ordered Hf0.875Ti0.125C in P4/mmm, neutral carbon-site vacancy (V_C) (site 2 of 4), 32-site supercell, all Δμ = 0 relative to the elemental phases
functional: MACE-MPA-0 (machine-learned potential)
formation enthalpy: 1.56 eV

AsSc5Se4 in Immm, neutral selenium-site vacancy (V_Se) (site 1 of 2), 30-site supercell, all Δμ = 0 relative to the elemental phases
functional: BEEF-vdW
remark: doubtful: it includes the strain energy of another functional's geometry
formation enthalpy: 3.57 eV

Ag2Al7CaSr2 in C2/m, neutral strontium-site vacancy (V_Sr), 36-site supercell, all Δμ = 0 relative to the elemental phases
functional: vdW-DF-cx
remark: doubtful: it includes the strain energy of another functional's geometry
formation enthalpy: 2.46 eV

Al2InN7Sc4 in Cm, neutral nitrogen-site vacancy (V_N) (site 5 of 7), 42-site supercell, all Δμ = 0 relative to the elemental phases
functional: HSE06
formation enthalpy: 3.70 eV

AgF8GaNi2 in Cmmm, neutral fluorine-site vacancy (V_F) (3-fold site), 24-site supercell, all Δμ = 0 relative to the elemental phases
functional: rMS-RPBEl
remark: doubtful: it includes the strain energy of another functional's geometry
formation enthalpy: 4.47 eV

Al2Co8TiW in P3m1, neutral cobalt-site vacancy (V_Co) (site 4 of 4), 36-site supercell, all Δμ = 0 relative to the elemental phases
functional: r2SCAN
formation enthalpy: 1.14 eV

MoN6W5 in P3m1, neutral tungsten-site vacancy (V_W) (site 5 of 5), 48-site supercell, all Δμ = 0 relative to the elemental phases
functional: PBEsol
formation enthalpy: 1.85 eV

LaPSeSr in R3m, neutral strontium self-interstitial (Sr_i), 28-site supercell, all Δμ = 0 relative to the elemental phases
functional: PBEsol
remark: doubtful
formation enthalpy: 2.53 eV

Al3Co in Cmcm, neutral cobalt-site vacancy (V_Co), Al-rich case, periodic cell with 24 atoms
functional: MS1
remark: doubtful: it includes the strain energy of another functional's geometry
formation enthalpy: 0.47 eV

AgAuBaMg in R3m, neutral magnesium-site vacancy (V_Mg), 32-site supercell, all Δμ = 0 relative to the elemental phases
functional: PBEsol
formation enthalpy: 1.33 eV

Fe2Lu in P63/mmc, neutral iron-site vacancy (V_Fe) (site 1 of 2), Fe-rich case, periodic cell with 36 atoms
functional: r2SCAN
remark: doubtful: it includes the strain energy of another functional's geometry
formation enthalpy: 1.81 eV

MgS2Se4Zn5 in Cm, neutral zinc-site vacancy (V_Zn) (site 3 of 5), 24-site supercell, all Δμ = 0 relative to the elemental phases
functional: r2SCAN
formation enthalpy: 4.30 eV